{"formula": "Ga-doped wurtzite Zn0.67Mg0.33O with Ga on 8.33% of cation sites and charge-compensating vacancies on 4.17% of cation sites", "case": "zero stress, one Zn26Mg16Ga4O48 SQS supercell, coherent switching path through the planar layered-hexagonal structure", "xc": "HSE06 on r2SCAN+rVV10 geometries", "calculated E_gap (at the transition state) [eV]": 3.1}
{"formula": "Al(111) with no preadsorbed species", "case": "band of the symmetric C-H stretch of CH3 bonded to N (one mode per cell) at the reacting site after the step SiMe3(NMe2) → SiMe3* + NMe2*, slab model with a cell area of 1.1 nm²", "xc": "r2SCAN+rVV10", "remark": "such values missed their lab check in r2SCAN+rVV10; the product may have lower forms", "harmonic frequency [cm-1]": 2906, "band position with Morse anharmonic correction [cm-1]": 2771, "harmonic freq. (deuterated, H → D) [cm-1]": 2089}
{"formula": "[Fe(H2O)6]^3+ + C6H15NO3 <=> [Fe(C6H15NO3)(H2O)5]^3+ + H2O (aqueous)", "case": "ligand, in any protonation state: triethanolamine", "xc": "ωB97M-V/SMD//B3LYP-D4 with 12 explicit outer waters", "remark": "this method missed its lab check; the method's mean absolute error on like measurements is 2.5 log units", "base-10 logarithm of the binding constant K at 25 °C": 8.2, "standard-state reaction Gibbs free energy (25 °C) [kJ/mol]": -46.7}
{"formula": "GaAs", "case": "complex formed by silicon replacing gallium and a hydrogen interstitial defect, lowest-energy configuration for each charge state", "xc": "HSE06", "remark": "the pair may not be bound", "ε(+2/0) − E_VBM at ΔV/V = -1.5% (hydrostatic) [eV]": 0.221, "ε(+2/0) − E_VBM at ΔV/V = +1.5% (hydrostatic) [eV]": 0.311, "ε(+2/0) − E_VBM at -2% (001) biaxial strain, lowest-energy orientation [eV]": 0.129, "ε(+2/0) − E_VBM at +2% (001) biaxial strain, lowest-energy orientation [eV]": 0.214, "defect level E(+2/0) − Ev in the most stable orientation, uniaxially stressed along [110] to -1% strain [eV]": 0.196, "defect level E(+2/0) − Ev in the most stable orientation, uniaxially stressed along [110] to +1% strain [eV]": 0.263}
{"formula": "wet acid-etch step in which aqueous H3O⁺ hydrolyses the Si-O bond of Si(OH)3-OSi(CH3)3 (silylated oxide or low-k film cluster model)", "case": "explicit solvation by 3 further H2O, 1 mol dm⁻³ etchant, by an associative mechanism", "xc": "ωB97M-V/C-PCM//B3LYP-D4", "remark": "this method missed its lab check; probably too high, as the hydronium must stay beside the bond", "reactant-complex free energy at 25 °C, referenced to the free reactants [kJ/mol]": 35.5, "G(adduct intermediate) − G(separated reactants) at 25 °C [kJ/mol]": 85.1, "Gibbs free energy of TS2 (Si–O bond cleavage with H transfer) relative to the separated reactants at 25 °C [kJ/mol]": 89.6, "G(product complex) − G(separated reactants) at 25 °C [kJ/mol]": 51.7}
{"formula": "alpha-Al2O3", "sg": "R-3c, rhombohedral", "case": "molybdenum interstitial defect, net magnetization 3 μB (q = +3), 2 μB (q = +2)", "xc": "DD-r2SCAN", "remark": "the same atoms are lower as another defect", "(+2/+3) thermodynamic transition level above the valence band edge [eV]": 4.03, "(+2/+3) thermodynamic transition level below the conduction band edge [eV]": 6.12}
{"formula": "WOCl4 on Si-terminated tetragonal WSi2(112) with 14.5 preadsorbed Si atoms/nm²", "case": "periodic surface cell of 1.24 square nanometres", "xc": "rev-vdW-DF2", "remark": "this method missed its lab check on clean surfaces; the surface itself rearranges; the layer rearranges into a lower form than its reference; the search may have missed a lower arrangement of the layer", "adsorption energy E_ads (negative = bound) [eV]": -1.93}
{"formula": "alpha-cristobalite SiO2 (101) surface carrying 4.9 × 10¹⁴ single silanols/cm²", "case": "band of the O-H stretch of hydrogen-bonded OH bonded to Si and Ta (one mode per cell) at the reacting site before the step Ta-O-H* + HfCl4 → Ta-O-HfCl3* + HCl (earlier: TaCl5 binds at O-H and loses Cl as HCl, then H2O replaces the grafted group's Cl with OH, releasing HCl (four times)), slab model with a cell area of 1.6 nm²", "xc": "r2SCAN+rVV10", "remark": "not checked against measurements", "IIR per cell (E ⊥ surface) [km/mol]": 120}
{"formula": "Ga2O3 in the amorphous state", "case": "one Ar atom, static structure, most stable location in one simulation box, center-to-nearest-atom distance in undisturbed glass: 1.49 Å, shortest contact: Ar···O 2.67 Å", "xc": "r2SCAN+rVV10", "remark": "a learned potential made the glass; bonds of the glass change", "harmonic vibrational frequency of the guest's highest mode with the glass atoms frozen [cm-1]": 240, "2nd highest harmonic frequency of the guest (host atoms fixed) [cm-1]": 150, "ω_harm of the guest (3rd highest mode, fixed host) [cm-1]": 130}
{"formula": "Si(111), with one F on each top Si atom", "case": "Cl atom (in C2H6AlCl; bonded to Al, and to Si of the surface) of reacted AlMe2Cl (turned into C2H6AlClF (with F from the slab, on Si)), coverage 0.87 per nm²", "xc": "HSE06 ΔSCF on r2SCAN+rVV10 geometries", "remark": "its lab check passed, but had no case like this; an idealized termination; other products may be lower", "Cl 2p3/2 core-level binding energy (CLBE, from the surface's pre-adsorption vacuum level, aligned to one measured peak) [eV]": 206.06}
{"formula": "one V atom on free-standing monolayer 1T-PtS2 with two S vacancies, one in each face and as close as they can be", "case": "at the transition state for passing through", "xc": "r2SCAN+rVV10", "out-of-plane distance from the centre plane of the sheet [Å]": 1.29, "Bader charge on the V atom [e]": 1.31, "local magnetic moment on the V atom from Hirshfeld partitioning [Bohr magnetons]": 1.78, "net spin moment [Bohr magnetons]": 1, "shortest V-Pt distance [Å]": 2.33, "deformation energy of the sheet [eV]": 1.50}
{"formula": "CuLaP2Se6 (monolayer, CuInP2S6-type)", "case": "uniform polarization reversal at fixed lattice", "xc": "HSE06 on r2SCAN+rVV10 geometries", "remark": "not checked against measurements; not at this method's own saddle", "barrier to ferroelectric switching [meV per 10-atom cell]": 148.58}
{"formula": "wurtzite AlN", "sg": "P63mc", "case": "Sc on Al's site next to interstitial H, net spin 1 μB at charge 0 and 0 μB at charge -1", "xc": "r2SCAN + one-dimensional multiphonon theory with HSE06 coupling", "remark": "one charge is never the lowest (negative U); such values missed their lab check badly, and real capture can be far faster", "direct multiphonon electron capture cross-section at room temperature, charge state 0 [cm²]": 1.3e-21}
{"formula": "Ni", "sg": "Fm-3m", "case": "step along [011] on the (100) surface, unreconstructed, one layer high, from the vicinal (5 -1 1) surface with terraces 6.1 Å wide", "xc": "RPBE on rescaled PBEsol geometries", "remark": "the same calculation in r2SCAN+rVV10 missed its lab check", "step formation energy E_step per unit cell along the step [meV]": 159, "step energy per unit length [meV/Å]": 63.2}
{"formula": "Co", "sg": "P63/mmc, hexagonal", "case": "sheared along [-12-10] on (10-10), cell otherwise free to relax", "xc": "PBEsol", "true stress in shear at 1.4% strain [GPa]": 1.56, "true stress in shear at 3.5% strain [GPa]": 3.84, "true stress in shear at 7% strain [GPa]": 7.02, "true stress in shear at 10.5% strain [GPa]": 9.11, "true stress in shear at 12.2% strain [GPa]": 9.46, "true stress in shear at 14% strain [GPa]": 9.32}
{"formula": "BHOC(CH3)(CHC(CH3)(O)) on the (111) surface of platinum", "xc": "rev-vdW-DF2", "net QTAIM charge on the adsorbate [e]": 0.20, "work function change upon adsorption at one adsorbate per 1.29 nm² [eV]": -0.88, "highest adsorbate normal-mode frequency (harmonic approximation) [cm-1]": 3061}